aluminum nitride (AlN), Y(Al)-Zn(Al) complex, charge 0, spin 1/2, about Cs symmetry, nucleus: N with 4 Al at 1.85 to 1.91 Å, 2.85 Å from the atom with the most spin, mean of 2 alike; DD-PBE0 on HSE06 geometries; ¹⁴N isotropic hyperfine coupling constant: 0.76 MHz; nitrogen-14 anisotropic hyperfine parameter (A∥ − a)/2: 1.45 MHz; ¹⁴N NQCC: -0.33 MHz; spin-up minus spin-down electron count in the atom's Voronoi cell: 0.023 electrons